Simulation summary

When La on Hf's site next to Y on Zr's site in HfZrO4 in Pc (polar orthorhombic phase, Hf and Zr in alternate (001) planes, charge -1, spin 1/2, about C1 symmetry, nucleus: Y with 7 O at 2.16 to 2.37 Å, part of the defect, 6.97 Å from the atom with the most spin) is calculated with hybrid DFT (HSE06) (remark: this charge is never the stable one; the defect's images may have set the spin's place), the N↑ − N↓ in the atom's Voronoi cell is 0.000 electrons.
When a pair made of a Ge substitutional on Si and a Ge substitutional on Si in beta-Si3N4 (charge -1, spin 1/2, about C1 symmetry, nucleus: Si with 4 N at 1.66 to 1.74 Å, 3.07 Å from the atom with the most spin) is calculated with r2SCAN on HSE06 geometries (remark: this charge is never the stable one), the N↑ − N↓ in the atom's Voronoi cell is 0.031 electrons.
When a pair made of a Mg substitutional on Si and a Mg substitutional on Si in low quartz (SiO2) (charge -1, spin 1/2, about C1 symmetry, nucleus: Si with 4 O at 1.60 to 1.61 Å, 6.6 Å from the atom with the most spin) is calculated with r2SCAN on HSE06 geometries, the N↑ − N↓ in the atom's Voronoi cell is 0.000 electrons.
We ran hybrid DFT (HSE06) on a pair made of a missing O atom and a Zr substitutional on Hf in ferroelectric orthorhombic HfO2 (charge -1, spin 1/2, on the O site with 4 Hf at a mean 2.18 Å, about C1 symmetry, nucleus: Hf with 6 O at 2.05 to 2.22 Å, 3.22 Å from the atom with the most spin) (remark: the electron may be partly the host's own) and found that its N↑ − N↓ in the atom's Voronoi cell is 0.083 electrons, its site-projected net spin of p character (PAW sphere) is 0.002 electrons and its d contribution to the site's PAW-sphere spin magnetisation is 0.053 electrons.
When a pair made of N on a lattice site and C on a lattice site in α-Ge (at the measured lattice, charge 0, spin 1/2, about C3v symmetry, nucleus: Ge with 4 Ge at 2.44 to 2.47 Å, 3.54 Å from the atom with the most spin, mean of 3 alike) is calculated with DD-PBE0 on HSE06 geometries, the N↑ − N↓ in the atom's Voronoi cell is 0.040 electrons.
When a pair made of N in an interstitial position and a Ti substitutional on Si in 4H-SiC (4H polytype, charge +2, spin 1/2, on the quasi-cubic site of Si, about Cs symmetry, nucleus: Si with 4 C at 1.84 to 1.90 Å, 2.69 Å from the atom with the most spin, mean of 2 alike) is calculated with PBEsol on HSE06 geometries, the N↑ − N↓ in the atom's Voronoi cell is 0.058 electrons.
When H in an interstitial position in zircon-type ZrSiO4 (charge 0, spin 1/2, about C1 symmetry, nucleus: Si with 4 O at 1.60 to 1.69 Å, 3.87 Å from the atom with the most spin) is calculated with hybrid DFT (HSE06) (remark: this charge is never the stable one), the N↑ − N↓ in the atom's Voronoi cell is 0.002 electrons, the atomic s spin population ρs (PAW sphere) is 0.001 electrons and the site-projected net spin of p character (PAW sphere) is 0.001 electrons.
We ran hybrid DFT (HSE06) on a pair made of an Y substitutional on Al and a Ti substitutional on Al in w-AlN (charge -1, spin 1, about Cs symmetry, nucleus: Al with 4 N at 1.81 to 1.92 Å, 3.32 Å from the atom with the most spin, mean of 2 alike) and found that its N↑ − N↓ in the atom's Voronoi cell is 0.009 electrons, its atomic s spin population ρs (PAW sphere) is 0.002 electrons, its site-projected net spin of p character (PAW sphere) is 0.003 electrons and its d contribution to the site's PAW-sphere spin magnetisation is 0.001 electrons.
We ran PBEsol on HSE06 geometries on a pair made of H in an interstitial position and a missing P atom in zinc blende InP in #216 (charge +1, spin 1/2, about Cs symmetry, nucleus: P with 4 In at 2.55 to 2.56 Å, 6.46 Å from the atom with the most spin, mean of 2 alike) (remark: this charge is never the stable one) and found that its N↑ − N↓ in the atom's Voronoi cell is 0.018 electrons.
When Co on Si's site in zinc-blende SiGe in F-43m (an ordered alloy, charge -1, spin 1, about Cs symmetry, nucleus: Ge with 1 Co at 2.36 Å and 3 Si at 2.39 to 2.40 Å, 2.36 Å from the atom with the most spin) is calculated with PBEsol on HSE06 geometries, the N↑ − N↓ in the atom's Voronoi cell is 0.097 electrons.
When a pair made of a missing O atom and a Si substitutional on La in hexagonal La2O3 (charge +2, spin 1/2, on the O site with 6 La at a mean 2.73 Å, about Cs symmetry, nucleus: La with 6 O at 2.32 to 2.70 Å, 4.14 Å from the atom with the most spin, mean of 2 alike) is calculated with r2SCAN on HSE06 geometries, the N↑ − N↓ in the atom's Voronoi cell is 0.101 electrons.
When a pair made of a Fe substitutional on Ga and an As substitutional on N in wurtzite GaN (charge +2, spin 5/2, about Cs symmetry, nucleus: Ga with 4 N at 1.91 to 1.98 Å, 2.78 Å from the atom with the most spin) is calculated with hybrid DFT (HSE06) (remark: a state with opposed spins is lower; not HSE06's ground state), the N↑ − N↓ in the atom's Voronoi cell is 0.001 electrons, the atomic s spin population ρs (PAW sphere) is 0.001 electrons, the site-projected net spin of p character (PAW sphere) is -0.002 electrons and the d contribution to the site's PAW-sphere spin magnetisation is 0.003 electrons.
We ran r2SCAN on HSE06 geometries on a pair made of a Mg substitutional on Zr and a Cl substitutional on O in monoclinic ZrO2 in #14 (charge -2, spin 1/2, on the O site with 3 Zr at a mean 2.09 Å, about C1 symmetry, nucleus: Zr with 6 O at 2.12 to 2.29 Å and 1 Cl at 2.48 Å, with the most spin) and found that its N↑ − N↓ in the atom's Voronoi cell is 0.323 electrons.
We ran hybrid DFT (HSE06) on Ir on Ga's site in zinc-blende GaAs in F-43m (charge 0, spin 1, about Cs symmetry, nucleus: Ga with 4 As at 2.45 to 2.47 Å, 4.04 Å from the atom with the most spin, mean of 3 alike) (remark: the ground state is unsure) and found that its N↑ − N↓ in the atom's Voronoi cell is 0.031 electrons, its atomic s spin population ρs (PAW sphere) is 0.009 electrons, its site-projected net spin of p character (PAW sphere) is 0.014 electrons and its d contribution to the site's PAW-sphere spin magnetisation is 0.004 electrons.
When a pair made of H in an interstitial position and a Si substitutional on Ga in zinc blende GaP in #216 (charge +1, spin 1/2, about C3v symmetry, nucleus: Ga with 4 P at 2.34 to 2.37 Å, 6.49 Å from the atom with the most spin, mean of 3 alike) is calculated with hybrid DFT (HSE06) (remark: this charge is never the stable one), the N↑ − N↓ in the atom's Voronoi cell is 0.013 electrons, the atomic s spin population ρs (PAW sphere) is 0.003 electrons, the site-projected net spin of p character (PAW sphere) is 0.006 electrons and the d contribution to the site's PAW-sphere spin magnetisation is 0.003 electrons.
When the Bi–vacancy pair in diamond cubic Si (charge +1, spin 1, about Cs symmetry, nucleus: Si with 3 Si at 2.34 to 2.35 Å, with the most spin, mean of 2 alike) is calculated with r2SCAN on HSE06 geometries (remark: the ground state is unsure), the N↑ − N↓ in the atom's Voronoi cell is 0.433 electrons.
When the Mg–vacancy pair in C in #227 (charge +1, spin 3/2, about C2h symmetry, nucleus: C with 4 C at 1.54 to 1.56 Å, 4.46 Å from the atom with the most spin, mean of 8 alike) is calculated with r2SCAN on HSE06 geometries (remark: a state with opposed spins is lower; the ground state is unsure), the N↑ − N↓ in the atom's Voronoi cell is 0.020 electrons.
We ran DD-PBE0 on HSE06 geometries on Li on Ga's site next to Sn on Ga's site in beta-Ga2O3 in C2/m (charge +1, spin 1, on the Ga site with 4 O at a mean 1.84 Å and the Ga site with 6 O at a mean 2.00 Å, about Cs symmetry, nucleus: Sn with 6 O at 2.01 to 2.12 Å, part of the defect, 4.49 Å from the atom with the most spin) and found that its N↑ − N↓ in the atom's Voronoi cell is 0.000 electrons.
We ran DD-PBE0 on HSE06 geometries on a Pd substitutional on Sn in rutile SnO2 in #136 (charge +1, spin 1/2, about C2v symmetry, nucleus: Sn with 6 O at 2.05 to 2.10 Å, 5.49 Å from the atom with the most spin, mean of 2 alike) and found that its N↑ − N↓ in the atom's Voronoi cell is -0.001 electrons.
We ran hybrid DFT (HSE06) on a Ru substitutional on Ti in tetragonal SrTiO3 in #140 (charge 0, spin 1, about C1 symmetry, nucleus: Sr with 12 O at 2.65 to 2.87 Å, 3.39 Å from the atom with the most spin) (remark: some of the distortion may be the host's own) and found that its N↑ − N↓ in the atom's Voronoi cell is 0.001 electrons.
When Ag on Zn's site next to Al on Zn's site in wurtzite ZnO in P63mc (charge +1, spin 1/2, about C1 symmetry, nucleus: Ag with 4 O at 2.10 to 2.40 Å, part of the defect and with the most spin) is calculated with hybrid DFT (HSE06), the N↑ − N↓ in the atom's Voronoi cell is 0.422 electrons, the atomic s spin population ρs (PAW sphere) is -0.006 electrons, the site-projected net spin of p character (PAW sphere) is 0.006 electrons and the d contribution to the site's PAW-sphere spin magnetisation is 0.404 electrons.
We ran DD-PBE0 on HSE06 geometries on a Zr substitutional on Y in cubic Y2O3 in #206 (charge 0, spin 1/2, on the Y site with 6 O at a mean 2.28 Å, about C3 symmetry, nucleus: Y with 6 O at 2.25 to 2.32 Å, 3.5 Å from the atom with the most spin, mean of 3 alike) and found that its N↑ − N↓ in the atom's Voronoi cell is 0.001 electrons.